{"formula": "RuCu3Ni5", "sg": "Imm2", "xc": "GGA-PBEsol", "energy of mixing from RuNi8 and RuCu8 in the I4/mmm structure [meV/atom]": 24.20, "Poisson's ratio (Hill average)": 0.323, "longitudinal speed of sound in a polycrystal [km/s]": 5.792, "transverse speed of sound in a polycrystal [km/s]": 2.959, "elastic Debye temperature [K]": 442.7}